{"compound": "TiNbO4", "space_group": "P-421m", "system": "(100)-oriented surface, film 9.5 angstroms in thickness", "method": "DFT (PBE)", "average nearest-neighbour interatomic distance [Å]": 1.904, "film thickness t from the outermost nuclear positions [Å]": 9.181, "closest atom–atom distance [Å]": 1.829}
{"compound": "In4NP2As", "space_group": "R3m", "system": "(11-20) surface, 10.2 Å film", "method": "DFT (PBE)", "average nearest-neighbour interatomic distance [Å]": 2.420, "film thickness t from the outermost nuclear positions [Å]": 9.161, "closest atom–atom distance [Å]": 2.091}
{"compound": "Ru2Sb2TeS", "space_group": "P21", "system": "(001)-oriented surface, film 12.0 angstroms in thickness", "method": "DFT (PBE)", "average nearest-neighbour interatomic distance [Å]": 2.466, "film thickness t from the outermost nuclear positions [Å]": 10.99, "closest atom–atom distance [Å]": 2.242}
{"compound": "ScTaB2", "space_group": "Pmn21", "system": "(100)-oriented surface, film 7.8 angstroms in thickness", "method": "DFT (PBEsol)", "average nearest-neighbour interatomic distance [Å]": 2.063, "film thickness t from the outermost nuclear positions [Å]": 6.685, "closest atom–atom distance [Å]": 1.739}
{"compound": "SnGe2SeTe2", "space_group": "Cm", "system": "(010)-oriented surface, film 8.3 angstroms in thickness", "method": "DFT (PBEsol)", "average nearest-neighbour interatomic distance [Å]": 2.715, "film thickness t from the outermost nuclear positions [Å]": 6.643, "closest atom–atom distance [Å]": 2.562}
{"compound": "YSc4N5", "space_group": "I4/mmm", "system": "(110)-oriented surface, film 9.1 angstroms in thickness", "method": "DFT (PBEsol)", "average nearest-neighbour interatomic distance [Å]": 2.185, "film thickness t from the outermost nuclear positions [Å]": 7.176, "closest atom–atom distance [Å]": 2.148}
{"compound": "RuCo2", "space_group": "C2/m", "system": "(001)-oriented surface, film 11.4 angstroms in thickness", "method": "DFT (PBEsol)", "average nearest-neighbour interatomic distance [Å]": 2.444, "film thickness t from the outermost nuclear positions [Å]": 10.66, "closest atom–atom distance [Å]": 2.405}
{"compound": "HfMoCN", "space_group": "P3m1", "system": "(11-20)-oriented surface, film 5.9 angstroms in thickness", "method": "DFT (PBEsol)", "average nearest-neighbour interatomic distance [Å]": 2.067, "film thickness t from the outermost nuclear positions [Å]": 4.592, "closest atom–atom distance [Å]": 1.979}
{"compound": "beta-PtI2", "system": "(010)-oriented surface, film 12.8 angstroms in thickness", "method": "DFT (PBEsol)", "average nearest-neighbour interatomic distance [Å]": 2.577, "film thickness t from the outermost nuclear positions [Å]": 10.84, "closest atom–atom distance [Å]": 2.524}
{"compound": "AlBN2", "space_group": "P3m1", "system": "(11-20)-oriented surface, film 4.3 angstroms in thickness", "method": "r2SCAN meta-GGA", "average nearest-neighbour interatomic distance [Å]": 1.571, "film thickness t from the outermost nuclear positions [Å]": 3.048, "closest atom–atom distance [Å]": 1.425}
{"compound": "TiSSe", "space_group": "R3m", "system": "isolated sheet, 1-layer slab", "method": "PBE+D3(BJ)", "average nearest-neighbour interatomic distance [Å]": 2.473, "z_max − z_min of the atomic positions [Å]": 3.130, "lattice parameter along the a axis [Å]": 3.377}
{"compound": "TiRuSi", "space_group": "Pnma", "system": "(001)-oriented surface, film 14.5 angstroms in thickness", "method": "DFT (PBE)", "average nearest-neighbour interatomic distance [Å]": 2.463, "film thickness t from the outermost nuclear positions [Å]": 13.01, "closest atom–atom distance [Å]": 2.329}
{"compound": "Ta2VC3", "system": "slab cut parallel to the (001) plane, parent-cubic {110} orientation, thickness of about 14 Å, with replacement of the outermost tantalum by niobium", "method": "DFT (PBE)", "average nearest-neighbour interatomic distance [Å]": 2.134, "z_max − z_min of the atomic positions [Å]": 12.33, "nearest-neighbour separation between a substitutional atom and the host film [Å]": 2.068}
{"compound": "3R-NbS2", "system": "isolated sheet, 4-layer stack", "method": "PBE+D3(BJ)", "average nearest-neighbour interatomic distance [Å]": 2.467, "z_max − z_min of the atomic positions [Å]": 20.92, "average layer spacing d_avg [Å]": 5.925}
{"compound": "InAlN2", "system": "(11-20) film, about 8 Å thick (on the ordered crystal's own axes), with Sc for the outermost In", "method": "DFT (PBEsol)", "average nearest-neighbour interatomic distance [Å]": 1.918, "z_max − z_min of the atomic positions [Å]": 6.828, "nearest-neighbour separation between a substitutional atom and the host film [Å]": 1.990}
{"compound": "MgCdZn2O4", "space_group": "P3m1", "system": "(11-20) surface, 5.0 Å film", "method": "DFT (PBEsol)", "average nearest-neighbour interatomic distance [Å]": 1.930, "film thickness t from the outermost nuclear positions [Å]": 3.706, "closest atom–atom distance [Å]": 1.850}
{"compound": "Ru2CoPtAl4", "space_group": "P4/mmm", "system": "(110)-oriented surface, film 4.2 angstroms in thickness", "method": "DFT (PBEsol)", "average nearest-neighbour interatomic distance [Å]": 2.484, "film thickness t from the outermost nuclear positions [Å]": 2.244, "closest atom–atom distance [Å]": 2.386}
{"compound": "TaTe4", "space_group": "P4/mcc", "system": "(100)-oriented surface, film 6.6 angstroms in thickness", "method": "r2SCAN meta-GGA", "average nearest-neighbour interatomic distance [Å]": 2.857, "film thickness t from the outermost nuclear positions [Å]": 4.326, "closest atom–atom distance [Å]": 2.838}
{"compound": "Sn2GeS2Se4", "space_group": "Cm", "system": "isolated sheet, 1-layer slab", "method": "PBE+D3(BJ)", "average nearest-neighbour interatomic distance [Å]": 2.582, "z_max − z_min of the atomic positions [Å]": 3.212, "lattice parameter along the a axis [Å]": 3.699, "unit-cell parameter b [Å]": 19.20}
{"compound": "Ir2P", "system": "slab cut parallel to the (111) plane, roughly 10 Å in thickness, outermost Ir sites occupied by Co", "method": "DFT (PBE)", "average nearest-neighbour interatomic distance [Å]": 2.369, "z_max − z_min of the atomic positions [Å]": 7.376, "nearest-neighbour separation between a substitutional atom and the host film [Å]": 2.335}
{"compound": "Pb5SnO6", "space_group": "Pm", "system": "isolated sheet, 2-layer stack", "method": "rVV10", "average nearest-neighbour interatomic distance [Å]": 2.301, "z_max − z_min of the atomic positions [Å]": 7.531, "average layer spacing d_avg [Å]": 5.083}
{"compound": "β-Sn3N4", "system": "(0001)-oriented surface, film 5.2 angstroms in thickness", "method": "DFT (PBEsol)", "average nearest-neighbour interatomic distance [Å]": 2.011, "film thickness t from the outermost nuclear positions [Å]": 4.799, "closest atom–atom distance [Å]": 1.939}
{"compound": "TiO", "space_group": "P-62m", "system": "(10-10) surface, 11.4 Å film", "method": "DFT-LDA", "average nearest-neighbour interatomic distance [Å]": 1.987, "film thickness t from the outermost nuclear positions [Å]": 9.580, "closest atom–atom distance [Å]": 1.947}
{"compound": "dhcp Co", "system": "(0001)-oriented surface, film 4.0 angstroms in thickness", "method": "DFT (PBEsol)", "average nearest-neighbour interatomic distance [Å]": 2.357, "film thickness t from the outermost nuclear positions [Å]": 1.885, "closest atom–atom distance [Å]": 2.357}